## ordered Mg0.5Cd0.5O (space group R3m, No. 160)
DFT (LDA) results
remark: doubtful: it includes the strain energy of another functional's geometry
energy relative to the R-3m structure: 101.2 meV/atom

## Y2C (space group P-3m1)
DFT (LDA) results
remark: doubtful: it includes the strain energy of another functional's geometry
energy relative to the R-3m structure: 20.50 meV/atom

## SiP (space group P-3m1, No. 164)
RPA@r²SCAN results
energy relative to the R-3m structure: 8.73 meV/atom